DFT results

| Formula | Space group | Case | Theory | Remark | Result |
|---|---|---|---|---|---|
| Pt₂NbMg | P4/mmm, #123 | - | AM05 | - | calculated energy gap 0.0 eV |
| GePTe₃ | R3̄, #148 | ε_biax = -1.5% in the (0001) plane | rVV10 | - | a-axis lattice constant 6.980 Å; c 21.76 Å; crystallographic density Dx 5.277 g cm⁻³; average distance from each atom to its closest neighbor 2.608 Å; smallest first-neighbour distance of tellurium 2.648 Å; maximum distance from Te to its first-shell neighbors 2.653 Å |
| InB₃Sb₂As₂ | Amm2, #38 | ε_biax = -1.5% in the (001) plane | PBEsol | - | lowest zone-center optical phonon frequency (negative if imaginary) 32.25 cm⁻¹ |
| In2Al5N4As3 | R3m | - | MACE-MPA-0 (machine-learned potential) | doubtful: it relaxed to a cell whose proportions differ from the given one's by over 8% | volume per atom 18 A^3/atom |
| LiSrAs | P6₃/mmc, #194 | - | optB88-vdW | - | θD from the mean sound velocity 340.4 K |
| Ru₂LaAgGe₂ | P4mm, #99 | - | PBEsol | - | product of resistivity and electron mean free path in the ab plane 28.34 10⁻¹⁶ Ω m²; ρ0 × λ (∥ c) 67.58 10⁻¹⁶ Ω m²; ν_VRH 0.384 |
| Al₃Ru | Cmcm, #63 | with the lattice vectors of NiAl₃ | PBEsol | - | near-Fermi-level density of states (DOS, window half-width ≈ 0.2 eV) 0.379 states/eV per atom |
| GaScN₂ | R3̄m, #166 | [0001] axis strained uniaxially by -1% | TM | - | volume per atom 10 A^3/atom |
| SrTlBr₃ | R3c, #161 | - | r2SCAN | - | crystallographic density Dx 4.504 g cm⁻³; average distance from each atom to its closest neighbor 3.093 Å; a-axis lattice constant 8.140 Å; c 20.50 Å; average nearest-neighbor distance around Sr (CN = 6) 3.046 Å |
| Sn₃Rh₄Nb₄Sb | P4̄3m, #215 | - | LDA | - | near-Fermi-level density of states (DOS, window half-width ≈ 0.4 eV) 0.882 states/eV per atom |
| Sn2PtS3Se3 | Cm | +2% biaxial strain in the (001) plane, other dimensions held | DD-r2SCANH | - | calculated energy gap 1.7 eV |
| Sn4PbGeSi2 | Cm | - | LDA | - | near-Fermi-level density of states (DOS, window half-width ≈ 0.4 eV) 0.114 states/eV per atom; highest zone-center phonon frequency of the computed cell 376.8 cm⁻¹; mixing enthalpy with respect to C2/m Sn₂GeSi and C2/m Sn₂PbSi 5.345 meV atom⁻¹ |
| MgBeSi2As4 | I-4 | - | BEEF-vdW | - | E_form -0.2 eV per atom |
| Sn₂Hg₃Se₂Te₃ | R3m, #160 | - | WC | - | calculated energy gap 0.0 eV |
| YCo2Si2 | I4/mmm | - | PBEsol | - | E_form -0.9 eV per atom |
| RuSi | P21/c | - | PBEsol | - | volume per atom 13 A^3/atom |
| Zn₄MgSSe₄ | R3m, #160 | external pressure of 1.5 GPa | PBEsol | - | lowest zone-center optical phonon frequency (negative if imaginary) 31.47 cm⁻¹; average electronic part of the relative permittivity 6.564; n∞ (orientational average) 2.562; signed birefringence (nε − nω) -0.034 |
| Hf₂S | P6₃/mmc, #194 | ε_biax = -0.75% in the (0001) plane | MACE-MPA-0 (machine-learned potential) | without LO-TO splitting | maximum zone-center phonon frequency (no LO-TO splitting) 277 cm⁻¹ |
| TiNa₂F₆ | P6̄2m, #189 | with the lattice vectors of Na₂ZrF₆ | HSE03 | - | calculated min. direct gap 5.644 eV |
| MgCd₅Se₄Te₂ | P3m1, #156 | - | SCAN0 | - | calculated energy gap 1.9 eV |
| In₃AlGa₂P₅Bi | Cm, #8 | - | r2SCAN | - | average nearest-neighbor distance around Al (CN = 4) 2.421 Å; average nearest-neighbor distance around Ga (CN = 4) 2.498 Å |
| Ta₃Ti | P4/nmm, #129 | - | r2SCAN | - | near-Fermi-level density of states (DOS, window half-width ≈ 0.2 eV) 1.554 states/eV per atom |
| Zn₄N₂BrI | R3̄m, #166 | - | LDA | - | volume per atom 15 A^3/atom |
| LiKO | P4/nmm, #129 | - | r2SCAN | doubtful | harmonic mean of the directional hole effective masses 2.070 m₀ |
| Pd₅Ru | P6̄2m, #189 | - | WC | - | near-Fermi-level density of states (DOS, window half-width ≈ 0.2 eV) 1.923 states/eV per atom |
| AcSBr | P4/nmm, #129 | [001] axis strained uniaxially by +1.2% | PBEsol | - | lowest zone-center optical phonon frequency (negative if imaginary) 61.60 cm⁻¹; average electronic part of the relative permittivity 5.002; n∞ (orientational average) 2.236; signed birefringence (nε − nω) -0.093 |
| SnSc₂MgO₆ | R3, #146 | - | MACE-MPA-0 (machine-learned potential) | - | C44 76.89 GPa; ν_VRH 0.285; vL (polycrystal) 7.465 km/s; S-wave velocity of the polycrystalline material 4.096 km/s; θD from the mean sound velocity 595.9 K |
| FrNS₃ | R3m, #160 | - | MS-B86bl | doubtful: the gap is so narrow that the bands may be crossed or inverted | calculated energy gap 0.1 eV |
| SnGeTiO₆ | P312, #149 | - | revPBE0 | - | bulk modulus B 223 GPa |
| Zn3SSeTe | Cm | - | HSE06 | - | calculated energy gap 2.1 eV |
| TiScN | P6̄m2, #187 | - | LDA | - | near-Fermi-level density of states (DOS, window half-width ≈ 0.2 eV) 0.477 states/eV per atom |
| Mg₂Si₂PSbAs₂ | C2, #5 | ε_biax = -3% in the (001) plane | PBEsol | - | calculated min. direct gap 0.671 eV |